First-principles data

## W(110) slab with an adatom, reaction W(CO)6* → W(CO)6(g) at the added W atom (originally bonded to 4 W), simulation cell with a 1.77 nm² cross-section parallel to the surface
rev-vdW-DF2//r2SCAN+rVV10 results
remark: not checked against measurements; a state may be metastable
ΔE_des of the etch product: 4.84 eV

## bare AlN(10-10), C atom (in C4H10Ga; bonded to 3 H and C; one of 2 alike) of reacted GaEt3 (split into C4H10Ga (on Al and N) and C2H5 (on Al)), coverage 1.08 per nm²
r2SCAN ΔSCF on r2SCAN+rVV10 geometries results
remark: not checked against measurements; other products may be lower
C 1s BE shift from TEGa vapor (reference atom: C bonded to 3 H and C): 0.07 eV
initial-state part of the C 1s shift (relative to C bonded to 3 H and C in gaseous GaEt3): 1.59 eV
ΔBE_fs of C 1s referenced to C bonded to 3 H and C in gaseous GaEt3: -1.52 eV

## ZrSi2 (zirconium disilicide) in Cmcm, orthorhombic, antimony diffusing by the vacancy mechanism, substitutional on the Si site, bound to V_Si, lattice parameters c < a < b, chemical-potential bounds set by elemental phases or spontaneous vacancies, no competing compounds
PBEsol on r2SCAN geometries results
remark: the same calculation in r2SCAN missed its lab check; diffusion in real samples may be far faster
activation energy for diffusion including vacancy formation in the zirconium-rich limit: 0.75 eV
activation energy for diffusion including vacancy formation in the silicon-rich limit: 1.89 eV

## non-crystalline HfO2 carrying 6.7 fluorine atoms per nm² of surface, Cl atom (bonded to Ta, and to Hf of the surface; one of 2 alike) of intact adsorbed TaCl5, surface coverage 0.84 nm⁻²
r2SCAN ΔSCF on r2SCAN+rVV10 geometries results
remark: not checked against measurements; one small patch, and a learned potential made the glass; the surface is metastable, as it has a lower form
Cl 2p3/2 core-level shift vs. the mean of the 5 Cl atoms bonded to Ta in gas-phase TaCl5: -0.64 eV
initial-state effect on the chlorine 2p3/2 binding-energy shift with respect to Cl bound to Ta in gas-phase TaCl5, an average over 5 such atoms: 0.34 eV
final-state (screening) contribution to the Cl 2p3/2 binding-energy shift relative to Cl bonded to Ta in gaseous TaCl5, averaged over 5 such atoms: -0.98 eV

## 4H-carborundum in P6_3mc, hexagonal, pair made of silicon-site vanadium and a carbon antisite on the silicon site, 4H polytype, charge -1, spin 1, on the quasi-cubic site of Si and the quasi-cubic site of Si, about C1 symmetry, nucleus: Si with 4 C at 1.88 to 1.92 Å, 3.03 Å from the atom with the most spin
r2SCAN on HSE06 geometries results
remark: the isotropic part lacks core polarization
²⁹Si Fermi contact term: -18.2 MHz
silicon-29 dipolar hyperfine coupling constant (A∥ − A_iso)/2: -0.77 MHz

## interstitial F in amorphous In-Ga-Zn oxide (In:Ga:Zn = 1:2:1), at a site where it rests at charge -1 as a fluoride ion, with F bonded to Ga at 2.03 Å, In at 2.32 Å, In at 2.58 Å, Fermi level at the conduction band minimum, against ½F2
HISS results
remark: a learned potential made the glass; not checked against measurements; one site in one model
energy of formation for charge state -1: -3.82 eV

## Q³ α-cristobalite SiO2(101) surface (4.9 SiOH nm⁻²), band of the antisymmetric Si-O stretch of O bonded to two Si (one mode per cell) at the reacting site before the step O-SiMe3* + MoO2Cl2 → O-MoO2Cl* + SiMe3Cl (earlier: SiMe3(NMe2) binds at O-H and loses NMe2 as HNMe2), cell covering 1.6 square nanometres
DFT-PBEsol results
remark: not checked against measurements; rough, from few k-points
per-cell infrared absorption intensity summed over x and y in the surface plane: 12 km/mol

## monoclinic gallium sesquioxide, O_i-Hf_Ga, defect charge -1, Ga site with CN = 6, host d(Ga–O) = 1.94–2.07 Å
DFT-r2SCAN results
remark: such values missed their lab check
initial-state O 1s core-level shift ΔE_B with respect to the perfect crystal for the atom at 1.0 Å from the defect centre: -2.14 eV
mean initial-state O 1s binding energy shift of 2 atoms at 1.9 Å from the defect centre, relative to the pristine crystal: -1.12 eV
initial-state O 1s core-level shift ΔE_B with respect to the perfect crystal for the atom at 2.4 Å from the defect centre: -0.21 eV
initial-state O 1s core-level shift ΔE_B with respect to the perfect crystal for the atom at 2.6 Å from the defect centre: -0.21 eV
initial-state O 1s core-level shift ΔE_B with respect to the perfect crystal for the atom at 2.8 Å from the defect centre: -1.02 eV
initial-state O 1s core-level binding-energy shift relative to the perfect crystal (single atom 3.1 Å from the defect center, lower value of the 2 inequivalent sites at that distance): -0.63 eV